Compound; Space group; System; Method; Remark; Result
triclinic Cu₁₃Pd₂; P-1, #2; +3% biaxial strain in the (001) plane, other dimensions held; GAM; -; density of states within about 0.4 eV of the Fermi energy 0.319 states/eV per atom
orthorhombic RhRu₃Y₂B₄C₂; C222, #21; -; TM; doubtful: the average over energy may be far from the value at the Fermi level itself, and can even change the other way; density of states within about 0.4 eV of the Fermi energy 0.691 states/eV per atom
trigonal Al₄In₂N₃P₃; P3m1, #156; on the lattice of In2Al4N3As3; HSE06; -; density of states within about 0.4 eV of the Fermi energy 0.032 states/eV per atom
rhombohedral Ru₃Ti₂Zr₂N₇; R3m, #160; -0.5% biaxial strain in the (0001) plane; HSE06; -; "density of states within about 0.4 eV of the Fermi energy 0.122 states/eV per atom; strain-induced change in total energy 1.107 meV per atom; average in-plane stress (tensile positive) -3.326 GPa"
orthorhombic Al₅Ir₃Co₃Ge; Cmm2, #35; -; rSCAN; -; "density of states within about 0.4 eV of the Fermi energy 0.226 states/eV per atom; spin polarization ratio near the Fermi energy 42.46 %; largest single-site spin moment (m_max) 0.877 μB"
tetragonal HgInPd₁₀Se₂; I4/mmm, #139; -; MS2; -; density of states within about 0.4 eV of the Fermi energy 0.353 states/eV per atom
trigonal MoNbTe₄; P-3m1, #164; +2% biaxial strain in the (0001) plane, other dimensions held; r²SCAN+rVV10; -; "density of states within about 0.4 eV of the Fermi energy 0.435 states/eV per atom; average in-plane stress (tensile positive) 2.748 GPa"
orthorhombic ZnMgRu₂Cr; Pmmn, #59; +0.75% biaxial strain in the (100) plane; HSE06; -; "density of states within about 0.4 eV of the Fermi energy 0.301 states/eV per atom; strain-induced change in total energy 0.889 meV per atom; average in-plane stress (tensile positive) 1.281 GPa"
SrMoO3; Imma; +1.6% biaxial strain in the (001) plane; r2SCAN; -; "density of states within about 0.4 eV of the Fermi energy 0.388 states/eV per atom; strain-induced change in total energy 5.989 meV per atom; average in-plane stress (tensile positive) 4.768 GPa"
tetragonal Pd₉CoMn₂; I4/mmm, #139; I4/mmm order with 67% unlike pairs; EV93; -; "density of states within about 0.4 eV of the Fermi energy 0.908 states/eV per atom; spin polarization ratio near the Fermi energy -26.03 %; largest single-site spin moment (m_max) 3.922 μB"
monoclinic InCdAu₆Sc₈; C2/m, #12; -; PBEsol; -; density of states within about 0.4 eV of the Fermi energy 0.871 states/eV per atom
trigonal Zr₃HfSTe₇; P3m1, #156; +1.6% biaxial strain in the (0001) plane, other dimensions held; rev-vdW-DF2; -; "density of states within about 0.4 eV of the Fermi energy 0.339 states/eV per atom; strain-induced change in total energy 3.765 meV per atom; average in-plane stress (tensile positive) 1.364 GPa"
monoclinic Cr₄CP₃; C2, #5; at 12 GPa; r2SCAN; -; density of states within about 0.4 eV of the Fermi energy 0.566 states/eV per atom
rhombohedral AgCo; R-3m, #166; no spin; mBEEF; -; density of states within about 0.4 eV of the Fermi energy 1.435 states/eV per atom
tetragonal Co₇Fe₂Mn₅; P4/mmm, #123; -; PBEsol; -; "density of states within about 0.4 eV of the Fermi energy 0.822 states/eV per atom; spin polarization ratio near the Fermi energy 43.58 %; shear modulus (VRH average) 114.2 GPa; Hill-averaged Young's modulus 292.1 GPa; C11 327.1 GPa; C12 167.9 GPa"
orthorhombic W₃VSe₈; Pmm2, #25; -1.5% biaxial strain in the (010) plane, other dimensions held; TASK; -; density of states within about 0.4 eV of the Fermi energy 0.248 states/eV per atom